Calculated properties

* In$_3$GaSb$_4$Se$_4$ (Cm, #8): DFT-LDA calculated band gap 0.66 eV
* Mg$_2$Sc$_6$CO (Fm$\bar{3}$m, #225): WC formation energy -0.85 eV/atom
* In$_6$Te$_5$S (Cm, #8): PBEsol+D3(BJ) hole mass (harmonic mean over directions) 0.104 m_e, energy of mixing from InTe and InS in the R-3m structure 11.46 meV/atom
* beryllium cadmium oxide (BeCdO$_2$) (Pmn2$_1$, #31): r2SCAN+D3(BJ) (remark: without LO-TO splitting) highest zone-center phonon frequency 862 cm-1
* MgCd4S5 (R3m), -3.6% biaxial strain in the (11-20) plane: GGA-PBEsol volume 23.4 Å³/atom
* RbCa$_2$O$_6$At (R$\bar{3}$, #148): PET-MAD-S 1.6 (machine-learned potential) lowest optical phonon at the zone centre (negative if imaginary) 58.67 cm⁻¹
* MgZn3S4 (P3m1), on the lattice of MgCd3S4: PET-OMat-S (machine-learned potential) (remark: without LO-TO splitting) highest zone-center phonon frequency 297 cm-1
* MgHfO$_3$ (magnesium hafnate) (C2/m, #12): r2SCAN meta-GGA formation energy -3.24 eV/atom
* GeSiO$_4$ (Cmmm, #65): GGA-PBEsol (remark: without LO-TO splitting) highest zone-center phonon frequency 872 cm-1
* Ca$_3$SeC$_3$ (P$\bar{6}$m2, #187): SG4 mean electron effective mass 1.12 m_e
* AlBN$_2$ (Pmn2$_1$, #31), +3% (100) biaxial strain: r2SCAN meta-GGA energy relative to the unstrained cell 27.85 meV/atom, mean in-plane stress, positive in tension 18.22 GPa
* strontium thorium lithium selenide (Sr$_2$ThLi$_2$Se$_5$) (C2/m, #12): GGA-PBEsol mean electron effective mass 0.50 m_e
* cesium silver hafnium sulfide (Cs$_2$Ag$_2$HfS$_4$) (C222, #21): r2SCAN meta-GGA hole mass (harmonic mean over directions) 0.919 m_e, highest zone-centre vibration of the computed cell 368.3 cm⁻¹
* Sr$_2$Zn$_2$BiSbF$_2$ (P4mm, #99), lattice parameters set to Ba$_2$Zn$_2$BiSbF$_2$ values: r2SCAN meta-GGA (remark: without LO-TO splitting) highest zone-center phonon frequency 221 cm-1
* layered LiCoO2 (R-3m), +2.4% uniaxial strain along [1-100]: SCAN0 calculated band gap 5.70 eV
* Ba$_2$BiSbO$_6$ (C2/m, #12), +1% [100] uniaxial strain: r2SCAN+D3(BJ)-ATM+SOC energy relative to the unstrained cell 0.818 meV/atom, uniaxial stress, positive in tension 1.668 GPa